DFT results

Within r2SCAN+rVV10, Sc2MoO6 [P321] is found to have a volume of 11.5 Å³/atom.